formula; space group; case; method; remark; result
a free-standing (110) film of 4 cation layers cut from rutile (P42/mnm) TiO2; -; 2×1 cell, with 1 NH3 taken up on each face per 38 Å² cell; one-shot HSE06 on r2SCAN+rVV10 orbitals and geometries; "not checked against measurements; sensitive to the arrangement of H; the k-mesh can miss a band edge"; IP (average of both sides) 6.51 eV
gas-phase reaction BaH2 → BaH + H; -; -; CCSD(T)//PBE0-D3(BJ); not checked against measurements; ΔH_diss(298 K) of the bond 236.8 kJ/mol
gaseous VO(OMe)3; -; name: trimethoxooxovanadium; r2SCAN-D4//ωB97X-D3(BJ); not checked against measurements; "VIE 9.22 eV; adiabatic ionization energy 9.21 eV; vertical EA 0.00 eV; EA (adiabatic) 1.00 eV; anion VDE 1.90 eV"
V_O with added H near the a-Al2O3/a-InGaZnO4 interface; -; in the amorphous Al2O3, 2.0 Å away from interface 1; r²SCAN; "one site in one model; a lower structure may be missing; the passivant doesn't stay bonded at the defect; includes a wider rearrangement of the stack; its depth differs with its charge; not checked against measurements"; reaction energy for defect passivation using H2 molecules as source or sink of atoms, Fermi level at the middle of the amorphous InGaZnO4 band gap (exothermic negative) -2.75 eV
gas-phase dipolar dissociation e⁻ + Ga(OH) → Ga⁺ + OH⁻ + e⁻; -; -; r2SCAN-D4//ωB97X-D3(BJ); not checked against measurements; thermochemical threshold Eth(0 K) 9.17 eV
second transition state in the aqueous oxidation of the Ge-H bond of Ge(GeH3)(OH)2-H (a cluster model of germanium) by HO2⁻; -; "3 further explicit waters, etchant at 1 mol/L, multistep oxidation; at this point: H-O forms, Ge-H breaks and O-O breaks"; ωB97M-V/SMD//B3LYP-D4; probably too high, as this functional overestimates saddles with a long O-O bond; "Ge–H(leaving group) Wiberg bond index 0.56; IAO net charge q(Ge) of the central atom 1.15 e; q_IAO(leaving H) -0.08 e"
cluster of 6 Cu atoms on a single layer of 1T-SnS2; -; without surface reaction; rev-vdW-DF2; "the same calculation in r2SCAN+rVV10 missed its lab check; a larger cell may hold a lower, longer shape; rests on an intact structure that is metastable against reacting with the surface; the flat form isn't level"; energy of the heaped or upright form less the flat-lying form -0.38 eV
beta-Si3N4; No. 176; (C_Si + V_N) complex, defect charge -1, N site with CN = 3, host d(N–Si) = 1.73–1.74 Å; r²SCAN; such values missed their lab check; "defect-induced change in the 1s binding energy of one nitrogen atom 3.7 Å from the center of the defect (initial-state model, relative to the perfect crystal) -0.69 eV; defect-induced change in the 1s binding energy of one nitrogen atom 3.8 Å from the center of the defect (initial-state model, relative to the perfect crystal) -0.86 eV; defect-induced change in the 1s binding energy of one nitrogen atom 4.2 Å from the center of the defect (initial-state model, relative to the perfect crystal) -0.58 eV"
ZnO; No. 186; P_O at the inversion domain boundary with the IDB* structure on the (10-10) plane, net charge -1 e; HSE06 on r2SCAN geometries; not checked against measurements; "E_seg at the site nearest the fault plane, negative for binding 0.099 eV; minimum segregation energy among sites near the fault, negative if attractive -0.023 eV"
cubic Y2O3; Ia-3; Si on Y's site next to a vacancy of Y, charge -2, C1 symmetry; HSE06 at r2SCAN's lattice; -; mean Si–O distance (defect Si to 4 O neighbours) 1.675 Å
CoSi; No. 198; freestanding 0.66 nm (100) film, 12 atomic layers, Co/Si termination on both surfaces, each cut 0.87 Å above the next Co/Si layer, ordered H adlayer on the top surface at 5.2 atoms/nm², T = 300 K, transport along the higher-conductance in-plane <100> direction; PBEsol on rescaled r2SCAN geometries; "not checked against measurements; for the clean film: functionals differ widely on its moments"; G_bal/G_bal,clean along the same crystal direction 1.02
free-standing (001) slab of polar orthorhombic (Pca21) ZrO2 with 4 cation layers; -; polarization along c, 1 F⁻ adsorbed on the positive surface and 1 O replaced by F on the negative surface per 27 Å² cell; HSE06 on r2SCAN+rVV10 geometries; "not checked against measurements; the k-mesh can miss a band edge"; "IP of the P+ surface 6.96 eV; IE of the P⁻ face 8.11 eV; electron affinity of the positive polar surface 2.29 eV; electron affinity E_vac − EC on the side with negative bound polarization charge 3.44 eV; calculated band gap (counting any surface states) 4.7 eV"
beta-Ga2O3; -; (C_O + V_O) complex, charge +2, at a 3-fold site of O and a 4-fold site of O, C1 symmetry, local vibrational mode: the only one; PBEsol at r2SCAN's lattice; "its lab check passed, but had no case like this; the structure may be metastable in r2SCAN; may lie within the host's longitudinal optical band"; harmonic vibrational frequency 802 cm⁻¹
V_O near the a-Al2O3/a-InGa3Zn2O8 interface; -; interface 1, depth 1.2 Å into a-Al2O3, CN(Al) = 2, CN(Ga) = 1; HSE06; "one site in one model; one charge is only metastable; a nearby site is lower; a lower state of another sort isn't counted; includes a wider rearrangement of the stack; not converged with the cell's size; a lower structure may be missing; this method missed its lab check"; "Et − Ev (+2/0), a-Al2O3 2.83 eV; E_CBM(a-Al2O3) − ε(+2/0) 2.61 eV"
an isolated pair of neutral H and Ta atoms; -; lowest electronic state found, head-on collision, by centre-of-mass energy; scalar-relativistic Hartree-Fock; not checked against measurements; "closest-approach distance at 300 eV 0.3664 Å; closest-approach distance at 1000 eV 0.2215 Å; closest-approach distance at 3000 eV 0.128 Å"
the gas-phase reaction GeCl3(OiPr) → GeCl2(OiPr) + Cl; -; -; ωB97M-V//PBE0-D3(BJ); -; "ΔH_diss(298 K) of the bond 377.2 kJ/mol; ΔrG (298 K, 1 bar) 333 kJ/mol; ΔrG (500 K, 1 bar) 303 kJ/mol; ΔrG (700 K, 1 bar) 273 kJ/mol"